bare W(110), bis(cyclopentadienyl)dihydridomolybdenum adsorbed on a full inhibitor layer of (dimethylamino)trimethylsilane (bound by SiMe3(NMe2) → SiC5H14N* + ½ H2; 2.0 per nm²), less one molecule per cell,, 1.48 nm² cell by rev-vdW-DF2//r2SCAN+rVV10 (remark: not checked against measurements) -> molecular ΔE_ads (negative for binding) -3.87 eV
amorphous SiO2 surface bearing 4.1 OH groups per nm², H2 adsorbed on a full inhibitor layer of HCOOH (bound by HCOOH + OH* → CHO2* + H2O; 4.1 per nm²), surface cell area 1.45 nm² by optB88-vdW//r2SCAN+rVV10 (remark: r2SCAN+rVV10 missed its lab check on layers' densities and losses; one patch of a glass that a learned potential made; the slab has a lower form) -> molecular ΔE_ads (negative for binding) -0.13 eV
non-crystalline Si3N4 with 4.3 surface NH2 and 4.3 surface NH per square nanometer, bis(tert-butylimido)bis(dimethylamido)molybdenum adsorbed on a full inhibitor layer of butanal (bound by butanal → C4H8O*; 0.9 per nm²), surface cell area 1.16 nm² by rev-vdW-DF2//r2SCAN+rVV10 (remark: not checked against measurements; crowded by its periodic images; one patch of a glass that a learned potential made; the slab has a lower form) -> molecular ΔE_ads (negative for binding) -1.09 eV
amorphous HfO2 surface bearing 6.7 OH groups per nm², H2O adsorbed on a full inhibitor layer of acetylacetone (enol) (bound by Hacac + OH* → C5H7O2* + H2O; 3.3 per nm²), surface cell area 1.19 nm² by rev-vdW-DF2//r2SCAN+rVV10 (remark: r2SCAN+rVV10 missed its lab check on layers' densities and losses; one patch of a glass that a learned potential made) -> molecular ΔE_ads (negative for binding) -0.80 eV
clean (100)-oriented TiN surface, MoO2Cl2 adsorbed on a full inhibitor layer of 1,3-dimethylimidazol-2-ylidene (bound by IMe → C5H7N2* + ½ H2; 3.4 per nm²), surface cell area 1.78 nm² by optB88-vdW//r2SCAN+rVV10 (remark: not checked against measurements; its electronic state is in doubt) -> molecular ΔE_ads (negative for binding) -3.22 eV
clean ruthenium (0001) surface, triethylaluminium adsorbed on a full inhibitor layer of aniline (bound by aniline → C6H6N* + ½ H2; 1.9 per nm²), surface cell area 1.57 nm² by optB88-vdW//r2SCAN+rVV10 (remark: not checked against measurements) -> molecular ΔE_ads (negative for binding) -1.79 eV
amorphous Ta2O5 surface bearing 4.7 OH groups per nm², HfCl4 adsorbed on a full inhibitor layer of bis(dimethylamino)dimethylsilane (bound by SiMe2(NMe2)2 + H* → SiC4H12N* + C2H7N; 3.1 per nm²), surface cell area 1.27 nm² by ωB97M-V//r2SCAN+rVV10 (remark: not checked against measurements; one patch of a glass that a learned potential made; the slab has a lower form) -> molecular ΔE_ads (negative for binding) -0.49 eV
amorphous TiO2 with 4.1 OH per nm², bis(ethylcyclopentadienyl)ruthenium adsorbed on a full inhibitor layer of (dimethylamino)trimethylsilane (bound by SiMe3(NMe2) + H* → SiC3H9* + C2H7N; 3.4 per nm²), 1.46 nm² cell by ωB97M-V//r2SCAN+rVV10 (remark: not checked against measurements; one patch of a glass that a learned potential made) -> molecular ΔE_ads (negative for binding) -0.86 eV
clean molybdenum (110) surface, MoCl5 adsorbed on a full inhibitor layer of methanethiol (bound by MeSH → CH3S* + ½ H2; 7.8 per nm²), less one molecule per cell,, surface cell area 1.54 nm² by rev-vdW-DF2//r2SCAN+rVV10 (remark: not checked against measurements; the adsorbed precursor is ionized, so this holds only at about one per cell) -> molecular ΔE_ads (negative for binding) -2.06 eV
clean cobalt (0001) surface, MoCl5 adsorbed on a full inhibitor layer of 3-hexyne (bound by hexyne → C6H9* + ½ H2; 3.4 per nm²), surface cell area 1.47 nm² by rev-vdW-DF2//r2SCAN+rVV10 (remark: not checked against measurements; the adsorbed precursor is ionized, so this holds only at about one per cell) -> molecular ΔE_ads (negative for binding) -1.36 eV
bare Cu(111), HfI4 adsorbed, 0.88 nm² cell by optB88-vdW//r2SCAN+rVV10 (remark: not checked against measurements) -> molecular ΔE_ads (negative for binding) -2.10 eV
amorphous Al2O3 with 7.2 OH per nm², HfCl4 adsorbed on a full inhibitor layer of bis(dimethylamino)dimethylsilane (bound by SiMe2(NMe2)2 + H* → SiC4H12N* + C2H7N; 1.8 per nm²), less one molecule per cell,, 1.11 nm² cell by rev-vdW-DF2//r2SCAN+rVV10 (remark: not checked against measurements; includes a rearrangement of the surface; one patch of a glass that a learned potential made; the slab has a lower form) -> molecular ΔE_ads (negative for binding) -2.25 eV
amorphous MoO3 with 4.1 OH per nm² (a model of molybdenum's native oxide), HfCl4 adsorbed on a full inhibitor layer of acetic acid (bound by AcOH + OH* → C2H3O2* + H2O; 4.1 per nm²), less one molecule per cell,, 1.46 nm² cell by rev-vdW-DF2//r2SCAN+rVV10 (remark: not checked against measurements; a better pose may have been missed; a structure isn't fully relaxed; one patch of a glass that a learned potential made; the reference layer relaxed to a lower form) -> molecular ΔE_ads (negative for binding) -0.85 eV